{"formula": "lithium mercury aluminum oxide LiHg2AlO4", "sg": "P2/c", "xc": "DFT (PBEsol)", "volume per atom [Å³ per atom]": 14}
{"formula": "ordered Ba1.5Sr0.5C3(100) surface", "sg": "P21", "xc": "r²SCAN+rVV10", "specific surface energy [J m-2]": 0.8}
{"formula": "Na2Ca2MgCo2Si2", "sg": "I4mm", "xc": "r²SCAN+rVV10", "total magnetic moment per atom [μB/atom]": 0.0}
{"formula": "silver aluminum fluoride AgAlF6", "sg": "R-3", "xc": "r2SCAN meta-GGA", "total magnetic moment per atom [μB/atom]": 0.2}
{"formula": "strontium gold oxide SrAu2O4", "sg": "I41/a", "xc": "r2SCAN meta-GGA", "EST (hole) [eV]": 0.07, "depth of the hole polaron level [eV]": 0.42}
{"formula": "cesium neodymium copper selenide CsNd2CuSe4", "sg": "Cmcm", "case": "gap: HSE06, wavelength: 589, thickness: 500", "xc": "r²SCAN with independent particles and HSE06's gap, at long wavelengths", "static refractive index in the independent-particle approximation": 2.49, "long-wavelength birefringence in the independent-particle approximation": 0.132}
{"formula": "Ra2P2S6", "sg": "P-1", "xc": "r²SCAN+rVV10", "E_form [eV/atom]": -1.4}
{"formula": "Na2MgTi(PO4)2(SO4)", "sg": "Cc", "xc": "r²SCAN+rVV10", "volume per atom [Å³ per atom]": 12}
{"formula": "MnB", "sg": "Cmcm", "xc": "r2SCAN meta-GGA", "ρ [g/cm^3]": 6.54, "energy above the convex hull of competing phases [meV atom⁻¹]": 11, "cohesive energy [eV/atom]": 5.17, "N(EF) [per eV per atom]": 0.31, "measured": "MnB (orthorhombic, Pnma): density = 6.45 g/cm³"}
{"formula": "potassium copper sulfide KCuS", "sg": "Pnma", "xc": "r2SCAN meta-GGA", "ρ [g/cm^3]": 2.54, "energy above the convex hull of competing phases [meV atom⁻¹]": -7, "cohesive energy [eV/atom]": 3.43}
{"formula": "nickel aluminum germanide Ni5Al4Ge2", "sg": "P-3m1", "xc": "r2SCAN meta-GGA", "volume per atom [Å³ per atom]": 13}
{"formula": "Zn3(BO3)2", "sg": "P-1", "xc": "r²SCAN+rVV10", "ρ [g/cm^3]": 4.28, "energy above the convex hull of competing phases [meV atom⁻¹]": 33, "cohesive energy [eV/atom]": 5.23}
{"formula": "titanium osmium aluminum antimonide Ti2Os4AlSb", "sg": "P4/mmm", "case": "(111) slab", "xc": "r2SCAN meta-GGA", "work function [eV]": 4.2}
{"formula": "molybdenum nitride MoN2", "sg": "Fd-3m", "case": "(100) slab", "xc": "r²SCAN+rVV10", "remark": "may be polar", "specific surface energy [J m-2]": 1.7}
{"formula": "Cd3W4Se8Cl6", "sg": "P312", "case": "H interstitial", "xc": "the study of a defect (r²SCAN+rVV10, against HSE06's band edges)", "defect formation energy for a midgap Fermi level, minimized over the allowed atomic chemical potentials [eV]": 1.71}
{"formula": "palladium indium boride Pd8InB", "sg": "P3m1", "case": "(10-12) slab", "xc": "r2SCAN meta-GGA", "specific surface energy [J m-2]": 1.4}
{"formula": "radium scandium oxide RaScO3", "sg": "Pm-3m", "xc": "r2SCAN meta-GGA", "maximum atomic magnetic moment μ_max [μ_B]": 0.34, "saturation magnetic polarisation Js [T]": 0.15, "magnitude of the spin polarization at the Fermi level [%]": 100, "energy of the lowest non-ferromagnetic order relative to the ferromagnetic state [meV per magnetic atom]": 26}
{"formula": "NbWB", "sg": "C2/m", "xc": "r2SCAN meta-GGA", "E_form [eV/atom]": -0.4}
{"formula": "Ta3Ni4Pt2", "sg": "I4/mmm", "xc": "r2SCAN meta-GGA", "ρ [g/cm^3]": 15.27, "cohesive energy [eV/atom]": 6.44, "N(EF) [per eV per atom]": 0.38}
{"formula": "nickel aluminum germanide Ni4Al3Ge", "sg": "Im-3m", "case": "(211) slab, non-spin-polarized", "xc": "DFT-LDA", "specific surface energy [J m-2]": 1.8}
{"formula": "Sc3RhS6", "sg": "R3", "xc": "r²SCAN+rVV10", "E_form [eV/atom]": -1.7}
{"formula": "lanthanum lutetium oxide LaLuO3", "sg": "R-3", "xc": "HSE06 hybrid DFT", "calculated min. direct gap [eV]": 4.41, "calculated Eg^SOC [eV]": 4.39, "ρ [g/cm^3]": 7.47, "energy above the convex hull of competing phases [meV atom⁻¹]": 53, "measured": "LaLuO3 (perovskite, Pnma): optical gap = 5.6 eV"}
{"formula": "HfMo6S8", "sg": "R-3", "xc": "r2SCAN meta-GGA", "calculated min. direct gap [eV]": 0.61}
{"formula": "technetium silicide Tc3Si", "sg": "P42/n", "xc": "DFT (PBEsol)", "total magnetic moment per atom [μB/atom]": 0.0}
{"formula": "ordered WSe1.5S0.5(010) surface", "sg": "Cm", "xc": "r2SCAN meta-GGA", "specific surface energy [J m-2]": 1.3}
{"formula": "Zr2O2SeS", "sg": "P21", "xc": "r²SCAN+rVV10", "E_form [eV/atom]": -2.8}
{"formula": "Sc-Ru-Al compound ScRu3Al2", "sg": "P-3m1", "case": "(11-20) slab", "xc": "r2SCAN meta-GGA", "non-dissociative N2 adsorption energy with the r2SCAN functional [eV]": -1.82}
{"formula": "Zn8(NH2)3(OH)2F11", "sg": "P1", "case": "(10-1) surface", "xc": "r2SCAN meta-GGA", "specific surface energy [J m-2]": 0.3}
{"formula": "ordered Hg0.5Cd1.5Nb2O7(10-1) surface", "sg": "C2", "xc": "r2SCAN meta-GGA", "remark": "may be polar", "specific surface energy [J m-2]": 1.7}
{"formula": "Zn3Al6SiP4Se8", "sg": "I-4", "xc": "derived from HSE06, and from the study of doping limits (r²SCAN, against HSE06's band edges)", "separation of the n-type and p-type Fermi-level pinning energies [eV]": 0.60}
{"formula": "cesium tantalum oxide CsTa2O2", "sg": "I4/mmm", "xc": "r2SCAN meta-GGA", "E_form [eV/atom]": -1.0}
{"formula": "ZnBe3Se3S", "sg": "Pmn21", "case": "carriers: holes", "xc": "HSE06 with spin-orbit coupling where it matters, at 300 K", "HSE06 hole DOS mass [m_e]": 0.62}